Calculated properties

crystal & space group & theory & ΔH$_f$ [eV per atom] \\
\hline
Na$_3$InS$_3$ & C2/c, no. 15 & r²SCAN+rVV10 & -1.18 \\
Fr$_2$LiGdCl$_6$ & Fm$\bar{3}$m, no. 225 & r²SCAN+rVV10 & -2.49 \\
NaNS$_2$O$_4$F$_2$ & P2$_1$/c, no. 14 & DFT (r2SCAN) & -1.45 \\
Fe$_3$Co$_4$Ga & P4/mmm, no. 123 & DFT (r2SCAN) & -0.24 \\